Crystal; Symmetry; Case; Method; Electronic density of states near the Fermi level (within about 0.4 eV) [states/eV per atom]
Ni6ScP4; P-6m2; neutral missing Ni atom (v_{Ni}) (4-fold site), supercell of 33 atoms; HSE06; 0.325
In5ZnTe8; C2; neutral missing In atom (v_{In}) (site 2 of 4), supercell of 28 atoms; HSE06; 0.253